Compound  Space group  Case  Method  Remark  Result
monoclinic hafnium dioxide  P2₁/c  Mg_{Hf}–Fᵢ center  r2SCAN  Mg_Hf–F_i(-1) can rearrange into a lower defect; Mg_Hf–F_i can rearrange into a lower defect; F_i can rearrange into a lower defect  E_bind for Mg_{Hf}× + Fᵢ′ -> (Mg_{Hf}-Fᵢ)′ (positive = bound) 1.62 eV
monoclinic ZrO2  P21/c  Ca on Zr's site next to Sc on Zr's site  HSE06  the host may rearrange around Ca_Zr–Sc_Zr(0); the host may rearrange around Ca_Zr(0)  E_bind for Ca_{Zr}× + Sc_{Zr}× -> (Ca_{Zr}-Sc_{Zr})× (positive = bound) 0.85 eV